Simulation summary

compound & case & functional & minimum bromine–gallium separation r_min [Å] & radial force constant of the shortest Br–Ga pair [eV/Å²] & 2nd to 3rd shortest Br–Ga interatomic distance [Å] & Br–Ga stretching force constant for the 2nd to 3rd nearest Ga atoms [eV/Å²] \\
\hline
monoclinic Ga2O3 & Br incorporated on the O sublattice, charge state +1, on the three-coordinate oxygen site next to two octahedrally coordinated gallium atoms & PBEsol & 2.41 & 5.1 & 2.45 & 4.6 \\